## alpha′-Ag3In (space group Pm-3m), +0.5% biaxial strain in the (110) plane
DFT (PBEsol) results
lowest zone-center optical phonon frequency (negative if imaginary): 95.19 cm⁻¹

## trigonal S1 Sn3 Te2 (space group P-3m1, trigonal)
DFT (PBE) results
lowest zone-center optical phonon frequency (negative if imaginary): -52.57 cm⁻¹

## hexagonal Br3 F3 La2 (space group P-6, hexagonal)
PET-MAD-S 1.6 (machine-learned potential) results
lowest zone-center optical phonon frequency (negative if imaginary): 65.62 cm⁻¹

## orthorhombic Bi1 Ga1 Ni6 (space group Pmm2, orthorhombic)
PET-OMat-S (machine-learned potential) results
lowest zone-center optical phonon frequency (negative if imaginary): 91.17 cm⁻¹

## tetragonal As1 B2 Sb1 (space group P-4m2, tetragonal), -1% biaxial strain in the (001) plane
MACE-MPA-0+D3(BJ) (machine-learned potential) results
lowest zone-center optical phonon frequency (negative if imaginary): 129.3 cm⁻¹

## CrMnPt2Cd2 (space group R3m)
PET-OMat-S (machine-learned potential) results
remark: not the ground state
lowest zone-center optical phonon frequency (negative if imaginary): 41.51 cm⁻¹

## monoclinic Al1 Ga1 N4 Y2 (space group P2/m, monoclinic), on the lattice of Y2ScAlN4
PET-OMAD-S (machine-learned potential) results
lowest zone-center optical phonon frequency (negative if imaginary): -42.70 cm⁻¹

## Ga2 Se1 Te1, isolated sheet
SevenNet-l3i5+D3(BJ) (machine-learned potential) results
lowest zone-center optical phonon frequency (negative if imaginary): 35.55 cm⁻¹

## orthorhombic Mo1 O12 W3 (space group Pmm2, orthorhombic), -0.8% biaxial strain in the (001) plane
PET-MAD-S 1.6 (machine-learned potential) results
lowest zone-center optical phonon frequency (negative if imaginary): -109.9 cm⁻¹

## PbCdTe2 (space group P3m1)
DFT (PBEsol) results
lowest zone-center optical phonon frequency (negative if imaginary): 10.59 cm⁻¹

## orthorhombic Be2 Cd4 Se1 Te5 (space group Pmm2, orthorhombic)
DFT (PBEsol) results
lowest zone-center optical phonon frequency (negative if imaginary): 24.96 cm⁻¹

## GaScB2N4 (space group Cm)
DFT (PBEsol) results
lowest zone-center optical phonon frequency (negative if imaginary): 135.3 cm⁻¹
direction-averaged optical dielectric constant: 6.721
mean long-wavelength refractive index: 2.592

## tetragonal Ca4 Ga2 Mn2 O11 (space group P4/mmm, tetragonal)
PET-OMat-S (machine-learned potential) results
remark: not the ground state
lowest zone-center optical phonon frequency (negative if imaginary): -214.2 cm⁻¹

## hexagonal Na3P, on the lattice of Na3As
SevenNet-0 (machine-learned potential) results
lowest zone-center optical phonon frequency (negative if imaginary): 76.87 cm⁻¹

## hexagonal Sn1 Ta3 Te6 (space group P6_3/mcm, hexagonal)
MACE-MPA-0 (machine-learned potential) results
lowest zone-center optical phonon frequency (negative if imaginary): 17.59 cm⁻¹

## naquite (FeSi), -3% uniaxial strain along [001]
DFT (r2SCAN) results
lowest zone-center optical phonon frequency (negative if imaginary): 228.1 cm⁻¹